{"formula": "SrTaN2", "sg": "R-3m", "xc": "r²SCAN, from the Fermi surface", "⟨ω_p⟩ [eV]": 5.10}
{"formula": "Na7CN2", "sg": "R-3m", "xc": "r²SCAN, from the Fermi surface", "⟨ω_p⟩ [eV]": 4.09}
{"formula": "Au5Si3", "sg": "C2", "xc": "r²SCAN, from the Fermi surface", "⟨ω_p⟩ [eV]": 2.78}
{"formula": "CaCu4P2", "sg": "Cmmm", "xc": "r²SCAN, from the Fermi surface", "⟨ω_p⟩ [eV]": 4.60}
{"formula": "Bi4InS7", "sg": "Cm", "xc": "r²SCAN+rVV10, from the Fermi surface", "⟨ω_p⟩ [eV]": 2.12}
{"formula": "Sc2SbTe", "sg": "P6_3/mmc", "xc": "r²SCAN+rVV10, from the Fermi surface", "⟨ω_p⟩ [eV]": 3.20}
{"formula": "HoCoSn", "sg": "Pnma", "xc": "r²SCAN, from the Fermi surface", "⟨ω_p⟩ [eV]": 1.50}
{"formula": "Sn5Sb6", "sg": "Cmmm", "xc": "r²SCAN, from the Fermi surface", "⟨ω_p⟩ [eV]": 7.80}